{"formula": "K2In(HF2)S2", "sg": "C2221", "case": "(100) surface", "xc": "r2SCAN+rVV10", "remark": "may be polar", "surface energy [J/m²]": 1.3}
{"formula": "TaW2", "sg": "P-3m1", "case": "(01-12) surface", "xc": "r²SCAN", "surface energy [J/m²]": 3.5}
{"formula": "tetragonal AlTiHf2", "sg": "#139", "case": "(112) face", "xc": "r²SCAN", "surface energy [J/m²]": 1.8}
{"formula": "orthorhombic Os4Nd3SrSi12", "sg": "#44", "case": "(310) face", "xc": "r²SCAN", "surface energy [J/m²]": 1.5}
{"formula": "rhombohedral ordered ZrW1.25Mo0.75", "sg": "#166", "case": "(11-20) face", "xc": "r²SCAN", "surface energy [J/m²]": 3.0}
{"formula": "hexagonal boron nitride", "case": "(0001) face", "xc": "r2SCAN+D4", "surface energy [J/m²]": 0.2}
{"formula": "rhombohedral Zn8Au7Ag12Ir", "sg": "#160", "case": "(01-15) face", "xc": "r²SCAN", "surface energy [J/m²]": 0.9}
{"formula": "θ-copper dialuminide", "sg": "#140", "case": "(101) face", "xc": "GGA-PBEsol", "surface energy [J/m²]": 1.3}
{"formula": "orthorhombic ZnCd3Te2Se2", "sg": "#31", "case": "(230) face", "xc": "r2SCAN+rVV10", "surface energy [J/m²]": 0.4}
{"formula": "orthorhombic Hg9Au2PtPd6", "sg": "#65", "case": "(001) face", "xc": "r²SCAN", "surface energy [J/m²]": 0.7}
{"formula": "monoclinic CuPd(HCO3)(NO3)3", "sg": "#4", "case": "(10-1) face", "xc": "r2SCAN+U+rVV10", "remark": "perhaps lowered by a distortion", "surface energy [J/m²]": 0.3}
{"formula": "rhombohedral Cu3Co4Hf4Mg3Sb7", "sg": "#146", "case": "(10-11) face, spin-unpolarized", "xc": "r²SCAN", "remark": "may be polar", "surface energy [J/m²]": 1.4}
{"formula": "tetragonal Ga5ZnZr2", "sg": "#119", "case": "(001) face", "xc": "r²SCAN", "surface energy [J/m²]": 1.2}
{"formula": "epsilon-Cu3Sb", "sg": "Pmmn", "case": "(001) surface", "xc": "r²SCAN", "surface energy [J/m²]": 0.3}
{"formula": "rhombohedral Sn7Ge24MoTe32", "sg": "#160", "case": "(10-11) face", "xc": "r2SCAN+rVV10", "surface energy [J/m²]": 0.4}
{"formula": "Ti8O15", "sg": "P-1", "case": "(011) surface", "xc": "r²SCAN", "surface energy [J/m²]": 1.2}
{"formula": "trigonal SrIBr (strontium bromide iodide)", "sg": "#164", "case": "(0001) face", "xc": "r2SCAN+rVV10", "surface energy [J/m²]": 0.1}
{"formula": "rhombohedral Ca8Ga12O27", "sg": "#160", "case": "(12-32) face", "xc": "r²SCAN", "remark": "may be polar", "surface energy [J/m²]": 1.4}
{"formula": "Sc3MoO6", "sg": "R-3", "case": "(0001) surface", "xc": "r2SCAN+U", "surface energy [J/m²]": 1.5}
{"formula": "GaAl2N3", "sg": "Cmc21", "case": "(110) surface", "xc": "r2SCAN+rVV10", "surface energy [J/m²]": 2.5}
{"formula": "hexagonal In2Si4O9", "sg": "#176", "case": "(10-11) face", "xc": "r²SCAN", "remark": "perhaps lowered by a distortion", "surface energy [J/m²]": 0.9}
{"formula": "orthorhombic Al2GaSb3", "sg": "#31", "case": "(010) face", "xc": "r2SCAN+rVV10", "surface energy [J/m²]": 0.7}
{"formula": "monoclinic ZrThO4", "sg": "#4", "case": "(111) face", "xc": "r²SCAN", "surface energy [J/m²]": 1.1}
{"formula": "HfV2C2", "sg": "R-3m", "case": "(0001) surface", "xc": "r²SCAN", "surface energy [J/m²]": 2.4}